Simulation summary

[DFT-HSE06] Si on C's site near the interface of nitrided SiO2 on the polar faces of 4H-SiC, 6.4 Å into the 4H-SiC from interface 1, the Si face, (0001), of 4H-SiC against nitrided SiO2, at a site bonded to 4 Si (remark: one site in one model; one charge is only metastable; this method missed its lab check): trap energy E_T − E_V for the +2/+1 transition, with E_V of 4H-SiC = -0.09 eV, thermodynamic charge-transition level ε(+2/+1) below the conduction-band minimum of 4H-SiC = 3.22 eV, E(+2/+1) − E_V, with E_V of amorphous SiO₂ = 2.39 eV, energy from the +2/+1 transition level up to the amorphous SiO₂ CBM = 5.08 eV